Formula	Case	Method	Remark	Result
single gas-phase pair of neutral C and Zr atoms	lowest state found, φ defined by V(r) = (Z_1Z_2e²/4πε_0r)φ(r)	scalar-relativistic r²SCAN	not checked against measurements	screening function Φ(R = 0.4 Å) 0.113; screening function Φ(R = 0.45 Å) 0.0924; screening function Φ(R = 0.5 Å) 0.0762; screening function Φ(R = 0.6 Å) 0.0532
an isolated pair of neutral Si and Hf atoms	lowest electronic state found, the interaction energy over the bare nuclei's repulsion	scalar-relativistic r²SCAN	not checked against measurements	screening function Φ(R = 0.6 Å) 0.0323; screening function Φ(R = 0.7 Å) 0.0221; screening function Φ(R = 0.8 Å) 0.0158
single gas-phase pair of neutral Rb and I atoms	lowest state found, φ defined by V(r) = (Z_1Z_2e²/4πε_0r)φ(r)	scalar-relativistic r²SCAN	not checked against measurements	screening function Φ(R = 0.7 Å) 0.0246; screening function Φ(R = 0.8 Å) 0.0171; screening function Φ(R = 0.9 Å) 0.0122; screening function Φ(R = 1 Å) 0.00904; screening function Φ(R = 1.1 Å) 0.00684; screening function Φ(R = 1.2 Å) 0.00523
single gas-phase pair of neutral Ru and Sb atoms	lowest state found, φ defined by V(r) = (Z_1Z_2e²/4πε_0r)φ(r)	scalar-relativistic r²SCAN	not checked against measurements	screening function Φ(R = 0.8 Å) 0.0154; screening function Φ(R = 0.9 Å) 0.0109; screening function Φ(R = 1 Å) 0.00782; screening function Φ(R = 1.1 Å) 0.00562; screening function Φ(R = 1.2 Å) 0.00402; screening function Φ(R = 1.3 Å) 0.00283
isolated Ag⁰–Ag⁰ atom pair	lowest state found, φ defined by V(r) = (Z_1Z_2e²/4πε_0r)φ(r)	scalar-relativistic r²SCAN	not checked against measurements	screening function Φ(R = 0.35 Å) 0.0947; screening function Φ(R = 0.4 Å) 0.0744; screening function Φ(R = 0.45 Å) 0.0602; screening function Φ(R = 0.5 Å) 0.0496; screening function Φ(R = 0.6 Å) 0.0340; screening function Φ(R = 0.7 Å) 0.0226
single gas-phase pair of neutral Rh and Ag atoms	lowest state found, φ defined by V(r) = (Z_1Z_2e²/4πε_0r)φ(r)	scalar-relativistic r²SCAN	not checked against measurements	screening function Φ(R = 0.35 Å) 0.0961; screening function Φ(R = 0.4 Å) 0.0753; screening function Φ(R = 0.45 Å) 0.0605; screening function Φ(R = 0.5 Å) 0.0497; screening function Φ(R = 0.6 Å) 0.0340; screening function Φ(R = 0.7 Å) 0.0228
single gas-phase pair of neutral In and Hf atoms	lowest state found, φ defined by V(r) = (Z_1Z_2e²/4πε_0r)φ(r)	scalar-relativistic r²SCAN	not checked against measurements	screening function Φ(R = 0.9 Å) 0.00740; screening function Φ(R = 1 Å) 0.00515
single gas-phase pair of neutral As and Lu atoms	lowest state found, φ defined by V(r) = (Z_1Z_2e²/4πε_0r)φ(r)	scalar-relativistic r²SCAN	not checked against measurements	screening function Φ(R = 1.4 Å) 0.00125; screening function Φ(R = 1.5 Å) 0.000854; screening function Φ(R = 1.6 Å) 0.000560; screening function Φ(R = 1.8 Å) 0.000169; screening function Φ(R = 2 Å) -5.3e-05; screening function Φ(R = 2.2 Å) -0.000161